Calculated properties

With optPBE-vdW, we obtain for a neutral Va_Zn center (site 2 of 3) in BaPtZn4 [Pmma, no. 51] (24-atom cell, from the pure elements) (remark: doubtful: it includes the strain energy of another functional's geometry) a formation energy of 0.56 eV.

With r2SCAN, we obtain for a neutral Cu vacancy in Mg4PtCu [I422] (48-atom cell, from the pure elements) (remark: doubtful) a formation energy of 0.73 eV.

Calculations on a Ge_In center in Mg2Ni3In3 [P6_3/mcm, no. 193] (1 in 12) with LDA (remark: doubtful: it includes the strain energy of another functional's geometry) yield a substitution energy of -0.23 eV.

With LDA, we obtain for a neutral Va_I center (site 1 of 2) in PtBr2I2 [P-1, no. 2] (30-atom cell, from the pure elements) (remark: doubtful: it includes the strain energy of another functional's geometry) a formation energy of 2.45 eV.

Calculations on TiCo2Ga3 [Cmcm] with PBEsol (remark: doubtful: the average over energy may be far from the value at the Fermi level itself, and can even change the other way) yield a density of states within about 0.4 eV of the Fermi level of 0.762 states/eV per atom.

With r²SCAN+D4, we obtain for CsAlSe2 [Ama2, no. 40] a mean electron effective mass of 0.34 m_e.

With PBEsol, we obtain for a neutral Va_In center (next to 1 As and 3 Sb) in In4NAs2Sb [R3m, no. 160] (32-atom cell, from the pure elements) a formation energy of 0.87 eV.

Calculations on Zr3GaN [Cmcm, no. 63] with HSE06 yield a density of states within about 0.2 eV of the Fermi level of 0.415 states/eV per atom.

With r2SCAN, we obtain for TmPtSb [F-43m, no. 216] a volume of 23.5 Å³/atom.

With optB86b-vdW+SOC, we obtain for the (110) facet of IrCo2Ni2Al5 [P4mm, no. 99] (4.1 Å film) a largest spin moment on one atom of 0.742 μB and a largest orbital moment on one atom, in size of 0.106 μB.

Calculations on a Nb_Sc center (next to 10 Al and 3 Cu) in Sc2PdCuAl4 [Amm2, no. 38] (1 in 8) with PBEsol yield a substitution energy of 1.28 eV.

Calculations on RhAu3Cu4 [C2/m, no. 12] with PET-MAD-S 1.6 (machine-learned potential) yield a bulk modulus of 148 GPa.

Calculations on an In_W center (site 1 of 2) in SnW2MoS8 [Pmm2, no. 25] (1 in 4) with TM yield a density of states within about 0.4 eV of the Fermi level of 0.432 states/eV per atom.

Calculations on an In_Sn center in Ti2Sn [Cmcm, no. 63] (1 in 12) with r2SCAN yield a density of states within about 0.4 eV of the Fermi level of 1.030 states/eV per atom.

With HLE17, we obtain for a (110) film of Al2SbBi (about 9 Å thick) an ionization energy of 5.64 eV.

Calculations on a Na_Ti center (12-fold site) in Ti5Te4 [I4/m, no. 87] (1 in 15) with r2SCAN yield a lattice constant a of 10.22 Å, a lattice constant c of 3.813 Å, a mean distance from the doped site to its 12 nearest neighbours of 2.991 Å and a change in volume per atom of 1.852 %.

Calculations on BaMgAuGe2 [F222, no. 22] with HSE06 yield a density of states within about 0.4 eV of the Fermi level of 0.239 states/eV per atom.

Calculations on Cu3AgHg2Si2Se4Te4 [C2, no. 5] with MACE-MPA-0+D3(BJ) (machine-learned potential) yield a shear modulus (Hill average) of 13.95 GPa, a Young's modulus (Hill average) of 38.41 GPa, a highest zone-centre vibration of the computed cell of 343.8 cm⁻¹, an energy of mixing from Cu2HgSiSe2Te2 and Ag2HgSiSe2Te2 in the Aem2 structure of 9.415 meV/atom, a Poisson's ratio (Hill average) of 0.376 and a longitudinal speed of sound in a polycrystal of 3.329 km/s.

Calculations on the (11-20) facet of Zn2In2O5 [R3m, no. 160] (3.4 Å film) with HSE06 yield a surface energy of 0.77 J/m2.

Calculations on CoTeBr [C2/m, no. 12] with PBEsol+DMFT yield a largest lasting moment of a d shell in the paramagnet of 0.079 μB and a largest instantaneous moment of a d shell of 1.391 μB.

With HSE06, we obtain for the (110) facet of Sc4FeAl3 [P4/mmm, no. 123] (11.3 Å film) (remark: doubtful: it includes the strain energy of another functional's geometry) a surface energy of 1.74 J/m2.

Calculations on the (001) facet of V4Rh [C2/m, no. 12] (15.7 Å film) with rev-vdW-DF2 yield a density of states within about 0.2 eV of the Fermi level of 1.081 states/eV per atom.

With r2SCAN, we obtain for BaRhCu2 [R3m, no. 160] a density of states within about 0.2 eV of the Fermi level of 0.464 states/eV per atom and a mean Fermi velocity of 5.495 10⁵ m/s.

With PBEsol, we obtain for the (10-10) surface of YbFe2 [P63/mmc] (4.3 Å film) a largest spin moment on one atom of 2.479 μB.